Calculated properties

Sn substituting for Sb (next to 1 Al and 3 In) in In2AlAsSb2 [P3m1] (1 in 8) was studied in DFT-PBEsol, where its electronic density of states near the Fermi level (within about 0.4 eV) equals 0.133 states/eV per atom.

Within DFT (LDA), hessite (silver(I) telluride) is found to have an electronic density of states near the Fermi level (within about 0.4 eV) of 0.142 states/eV per atom.

Within DFT (LDA), $\mathrm{Cr_{Mo}}$ (site 2 of 2) in Mo$_3$Fe$_3$Al$_2$C$_2$ [P-4m2] (doped with 16.7% chromium) is found to have an electronic density of states near the Fermi level (within about 0.4 eV) of 0.963 states/eV per atom, a spin polarization P close to the Fermi level of -21.85 %, a net magnetic moment of the simulation cell (spin only) of 9.411 Bohr magnetons and a highest spin magnetic moment among all atomic sites of 1.609 Bohr magnetons.

Within DFT-r2SCAN, Ti$_3$CoPt$_2$GeSi$_2$ [Amm2] (remark: doubtful: the average over energy may be far from the value at the Fermi level itself, and can even change the other way) is found to have an electronic density of states near the Fermi level (within about 0.4 eV) of 0.645 states/eV per atom.

Within DFT-PBEsol, indium [P6$_3$/mmc] is found to have an electronic density of states near the Fermi level (within about 0.4 eV) of 0.498 states/eV per atom.

Within DFT-r2SCAN, GdScSi$_2$ [Amm2] is found to have an electronic density of states near the Fermi level (within about 0.4 eV) of 0.512 states/eV per atom, a spin polarization P close to the Fermi level of -4.08 % and a highest spin magnetic moment among all atomic sites of 7.121 Bohr magnetons.

LaYRu$_6$B$_4$ [P6/mmm] was studied in RPBE, where its electronic density of states near the Fermi level (within about 0.4 eV) equals 0.714 states/eV per atom.

Within DFT-PBEsol, $\mathrm{Sn_{Ge}}$ (site 2 of 3) in ordered Si$_{2.5}$Ge$_{1.5}$C [Cm] (1-in-9 replacement) is found to have an electronic density of states near the Fermi level (within about 0.4 eV) of 0.145 states/eV per atom.

Within DFT-PBEsol, $\mathrm{Pb_{Ta}}$ in TaNbC [P3m1] (doped with 16.7% lead) is found to have an electronic density of states near the Fermi level (within about 0.4 eV) of 0.369 states/eV per atom.

$\mathrm{Sn_{Al}}$ (site 1 of 7) in Ti$_3$W$_2$Al$_{11}$ [P4mm] (doped with 4.55% tin) was studied in DFT-PBEsol, where its electronic density of states near the Fermi level (within about 0.4 eV) equals 0.442 states/eV per atom.

Within DFT-PBEsol, $\mathrm{Sb_{Ti}}$ in TaTiCN [P4/mmm] (1-in-8 replacement) is found to have an electronic density of states near the Fermi level (within about 0.4 eV) of 0.322 states/eV per atom.

Within LAK, HfTa2C3 [P2/m] is found to have an electronic density of states near the Fermi level (within about 0.4 eV) of 0.261 states/eV per atom.

CoPd$_2$Ni [Cmmm] was studied in DFT-PBEsol, where its electronic density of states near the Fermi level (within about 0.4 eV) equals 1.345 states/eV per atom, its spin polarization P close to the Fermi level equals -65.55 % and its highest spin magnetic moment among all atomic sites equals 1.924 Bohr magnetons.

Within WC, PtIr$_2$PdGe$_2$Si$_2$ [Pm] is found to have an electronic density of states near the Fermi level (within about 0.4 eV) of 0.182 states/eV per atom.

$\mathrm{Si_{P}}$ (next to 6 Nb) in Ta$_2$Nb$_2$AsP$_3$ [Pmm2] (doped with 8.33% silicon) was studied in DFT-r2SCAN, where its electronic density of states near the Fermi level (within about 0.4 eV) equals 0.233 states/eV per atom.

$\mathrm{H_{O}}$ (site 5 of 7) in Re$_3$MoO$_{12}$ [Cmmm] (doped with 8.33% hydrogen) was studied in DFT-PBEsol (remark: doubtful), where its electronic density of states near the Fermi level (within about 0.4 eV) equals 0.308 states/eV per atom.